Compound, Symmetry, Case, Method, Remark, Result
TlKO₂, P3̄m1, -, r²SCAN, -, lowest optical phonon at the zone centre (negative if imaginary) 72.98 cm⁻¹; mean lattice thermal conductivity at 300 K 6.341 W/(m K); lattice thermal conductivity across the c axis at 300 K 6.605 W/(m K); lattice thermal conductivity along the c axis at 300 K 5.815 W/(m K); mean lattice thermal conductivity at 300 K with a single isotope of each element 6.360 W/(m K)
Sc₃YS₄, Pm3̄m, -, DFT-LDA, -, density of states within about 0.4 eV of the Fermi level 0.548 states/eV per atom
AuSbO₂, P2₁/m, -, r²SCAN, -, mean electronic relative permittivity 6.984; long-wavelength refractive index (mean over directions) 2.643
spinel cadmium aluminate, -, -, r2SCAN+D3(BJ), without LO-TO splitting, top optical phonon 799 cm-1
CsK2I3, P-3m1, -, DFT-LDA, doubtful: it includes the strain energy of another functional's geometry, energy of formation -1.75 eV/atom
AuBS2, P21, -, GGA-PBEsol, -, volume 17.4 Å³/atom
Be3ZnSe4, P-43m, +0.5% biaxial strain in the (110) plane, PET-MAD-S 1.6 (machine-learned potential), -, "energy relative to the unstrained cell 0.479 meV/atom; mean in-plane stress, positive in tension 0.814 GPa"
PdV₂, P4/nmm, 6 GPa, r²SCAN, without LO-TO splitting, top optical phonon 346 cm-1
VMg₂As₃, Cmc2₁, -, r²SCAN, -, energy of formation -0.37 eV/atom
AuPtY₂, Fm3̄m, -, LAK, -, energy of formation -1.10 eV/atom
ordered AlP₀.₇₅As₀.₂₅, R3m, -, GFN1-xTB (tight binding), -, lowest optical phonon at the zone centre (negative if imaginary) 55.46 cm⁻¹
CuS, P63mc, +2.4% biaxial strain in the (0001) plane, HSE, -, "density of states within about 0.4 eV of the Fermi level 0.659 states/eV per atom; energy relative to the unstrained cell 5.215 meV/atom; mean in-plane stress, positive in tension 1.204 GPa"
Hg2ZnSe3, Imm2, -, TASK, -, calculated band gap 0.63 eV
AlGa₃P₃As, R3m, -, HSE, -, calculated band gap 2.21 eV
GaPOS3, P1, -2.4% uniaxial strain along [001], vdW-DF, -, "energy relative to the unstrained cell 1.020 meV/atom; uniaxial stress, positive in tension -0.607 GPa"
B₂AsP, Cm, -, GFN1-xTB (tight binding), -, calculated band gap 2.12 eV